{"compound": "Rb2CoH5", "space_group": "P4/mmm", "method": "HSE06", "calculated band-gap energy [eV]": 3.12}
{"compound": "Th2AsO5F", "space_group": "P-1", "method": "r²SCAN", "ε∞": 3.66}
{"compound": "PbSnS2", "space_group": "P21/m", "experimental value": "PbSnS2 (Pnma): optical gap = 1.05 eV", "method": "HSE06", "calculated band-gap energy [eV]": 1.21}
{"compound": "Tl2PtI6", "space_group": "Fm-3m", "method": "r2SCAN with spin-orbit coupling", "valley splitting energy at the top of the valence band with the r2SCAN meta-GGA [meV]": 0.000}
{"compound": "BeP2O4F4", "space_group": "C2", "method": "PBE0", "calculated direct gap Eg^dir [eV]": 8.83, "volumetric mass density [g/cm³]": 1.88}
{"compound": "CaCoSi", "space_group": "P4/nmm", "method": "r2SCAN+rVV10", "formation energy from the elements [eV/atom]": -0.47}
{"compound": "BiInSe", "space_group": "R-3m", "method": "r²SCAN", "V/N [Å³ per atom]": 34.3}
{"compound": "TeO2", "space_group": "P-421m", "method": "r²SCAN", "net magnetization [μB per atom]": 0.00}
{"compound": "AcCu2Si2", "space_group": "I4/mmm", "method": "r2SCAN+rVV10", "volumetric mass density [g/cm³]": 7.59, "energy above the convex hull of competing phases [meV/atom]": -28, "atomization energy per atom [eV/atom]": 4.88, "electronic density of states at the Fermi level N(EF) [per eV per atom]": 0.29}
{"compound": "Ba2ZnO3", "space_group": "Cmcm", "method": "a symmetry test for piezoelectricity", "magnitude of the longitudinal piezoelectric coefficient d33 along c [pC/N]": 0.0, "max. k_t² [%]": 0.0, "maximum longitudinal piezoelectric strain coefficient [pC/N]": 0.0, "maximum longitudinal piezoelectric stress coefficient [C/m2]": 0.00, "highest e31,f of a substrate-clamped film [C/m2]": 0.00, "piezoelectric voltage coefficient g33 along the direction of its maximum [mV m/N]": 0}
{"compound": "BaSrCdSb2", "space_group": "Cmc21", "method": "r2SCAN+rVV10", "calculated band-gap energy [eV]": 0.74}
{"compound": "AgHgGaSe3", "space_group": "C2221", "method": "r2SCAN+D4", "net magnetization [μB per atom]": 0.00}